Calculated properties

amorphous InGaZnO4 with a low mass density of 5.24 g cm⁻³, O atom (bonded to 1 In, 1 Ga and 2 Zn; 2.69 Å from the defect) at an O vacancy with one H 3.9 Å away (charge -1; as H on metal; the missing O was bonded to 2 In and 1 Ga; the metals nearest to the vacant site are In at 1.6 Å, In at 2.0 Å, In at 2.9 Å, In at 3.5 Å and Ga at 3.5 Å); HSE06 on r2SCAN geometries (remark: such values missed their lab check; a learned potential made the glass; metals trap two of the electrons, and in HSE06 such forms are almost never as stable as charge +1); ¹⁷O C_Q -1.52 MHz
a-In-Zn-O (cation ratio In:Zn = 1:3), O atom (bonded to 4 Zn; 3.51 Å from the defect) at an O vacancy holding one H (charge -1; as H on metal; the missing O was bonded to 1 In and 3 Zn; nearest metals In at 1.5 Å, Zn at 1.8 Å, Zn at 1.9 Å, Zn at 2.2 Å and In at 3.3 Å); LAK on r2SCAN geometries (remark: such values missed their lab check; a learned potential made the glass; it may ionize in a larger cell; metals trap two of the electrons, and in HSE06 such forms are almost never as stable as charge +1); ¹⁷O C_Q 1.20 MHz
a-In-Ga-O (cation ratio In:Ga = 2:1), O atom (bonded to 4 In at 2.08 to 2.47 Å), defect-free, quenched sample 8; HSE06 on r2SCAN geometries (remark: such values missed their lab check; a learned potential made the glass); ¹⁷O C_Q -1.87 MHz
amorphous indium gallium zinc oxide with an atomic ratio of In:Ga:Zn = 10:1:1, O atom (bonded to 3 In and 1 Zn; 2.88 Å from the defect) at an O vacancy (charge 0; the missing O was bonded to 3 In and 1 Ga; nearest metals Ga at 1.5 Å, In at 2.2 Å, In at 2.2 Å, In at 2.8 Å and In at 3.6 Å); HSE06 on r2SCAN geometries (remark: such values missed their lab check; a learned potential made the glass; the structure isn't a minimum in HSE06; includes a lasting rearrangement of the glass; the sign means little, as η is near 1); ¹⁷O C_Q -3.23 MHz
non-crystalline Ga2O3, O atom (bonded to 3 Ga; 3.09 Å from the defect) at interstitial H (charge -1; as a hydroxyl; nearest metals Ga at 2.4 Å, Ga at 2.5 Å, Ga at 2.6 Å, Ga at 2.6 Å and Ga at 2.9 Å); DFT-r2SCAN (remark: such values missed their lab check; a learned potential made the glass; metals trap two of the electrons; includes a lasting rearrangement of the glass); ¹⁷O C_Q 4.34 MHz; asymmetry parameter of the nuclear quadrupole interaction 0.51
amorphous In-Ga-Zn oxide (In:Ga:Zn = 4:1:1), O atom (bonded to 3 In and 1 Zn; to 4 In and 1 Zn without the defect; 2.87 Å from the defect) at an O vacancy holding one H (charge -1; as H on metal; the missing O was bonded to 4 In; nearest metals In at 1.6 Å, In at 2.0 Å, In at 2.3 Å, In at 2.7 Å and In at 3.8 Å); LAK on r2SCAN geometries (remark: such values missed their lab check; a learned potential made the glass; it may ionize in a larger cell; metals trap two of the electrons, and in HSE06 such forms are almost never as stable as charge +1); ¹⁷O C_Q 0.45 MHz
amorphous indium gallium zinc oxide with an atomic ratio of In:Ga:Zn = 2:1:1, O atom (bonded to 2 In and 1 Zn; to 3 In and 1 Zn without the defect; 3.06 Å from the defect) at an O vacancy (charge +2; the missing O was bonded to 1 In and 2 Ga; nearest metals Ga at 1.7 Å, Ga at 2.2 Å, In at 2.3 Å, Zn at 3.1 Å and In at 3.3 Å); LAK on r2SCAN geometries (remark: such values missed their lab check; a learned potential made the glass; includes a lasting rearrangement of the glass); ¹⁷O C_Q 1.66 MHz
amorphous indium gallium zinc oxide with an atomic ratio of In:Ga:Zn = 2:1:2, O atom (bonded to 3 In and 1 Zn; 3.32 Å from the defect) at interstitial H (charge -1; as a hydroxyl; nearest metals In at 2.6 Å, Zn at 2.6 Å, Zn at 2.6 Å, In at 2.7 Å and In at 2.8 Å); LAK on r2SCAN geometries (remark: such values missed their lab check; a learned potential made the glass; it may ionize in a larger cell; metals trap two of the electrons, and in HSE06 such forms are almost never as stable as charge +1); ¹⁷O C_Q 1.43 MHz
amorphous In-Ga-Zn oxide (In:Ga:Zn = 1:4:1), O atom (bonded to 3 Ga; to 4 Ga without the defect; 3.89 Å from the defect) at interstitial H (charge -1; as H on metal; nearest metals Ga at 1.6 Å, Zn at 2.4 Å, Ga at 2.8 Å, Zn at 2.9 Å and Ga at 3.0 Å); DFT-r2SCAN (remark: such values missed their lab check; a learned potential made the glass; usually not the lowest form at this charge); ¹⁷O C_Q -4.27 MHz; asymmetry parameter of the nuclear quadrupole interaction 0.58
amorphous indium gallium zinc oxide with an atomic ratio of In:Ga:Zn = 1:3:6, O atom (bonded to 2 Ga and 1 Zn; to 2 Ga and 2 Zn without the defect; 2.72 Å from the defect) at an O vacancy (charge +2; the missing O was bonded to 2 Ga and 2 Zn; nearest metals Zn at 2.1 Å, Ga at 2.5 Å, Zn at 2.5 Å, Ga at 3.3 Å and Ga at 3.3 Å); HSE06 on r2SCAN geometries (remark: such values missed their lab check; a learned potential made the glass; includes a lasting rearrangement of the glass); ¹⁷O C_Q -4.31 MHz
a-In-Zn-O (cation ratio In:Zn = 2:1), O atom (bonded to 2 In and 2 Zn; 3.29 Å from the defect) at an O vacancy holding one H (charge -1; as H on metal; the missing O was bonded to 2 In and 2 Zn; nearest metals Zn at 1.8 Å, In at 1.8 Å, Zn at 2.3 Å, In at 2.3 Å and Zn at 3.3 Å); LAK on r2SCAN geometries (remark: such values missed their lab check; a learned potential made the glass; the structure isn't a minimum in HSE06; it may ionize in a larger cell; metals trap two of the electrons, and in HSE06 such forms are almost never as stable as charge +1; the sign means little, as η is near 1); ¹⁷O C_Q -1.01 MHz
amorphous Ga-Zn oxide (Ga:Zn = 1:2), O atom (bonded to 1 Ga and 2 Zn; 2.01 Å from the defect) at interstitial H (charge +1; as a hydroxyl; nearest metals Ga at 2.4 Å, Zn at 2.5 Å, Zn at 2.6 Å, Zn at 2.8 Å and Ga at 2.9 Å); DFT-r2SCAN (remark: such values missed their lab check; a learned potential made the glass; includes a lasting rearrangement of the glass); ¹⁷O C_Q 4.13 MHz; asymmetry parameter of the nuclear quadrupole interaction 0.46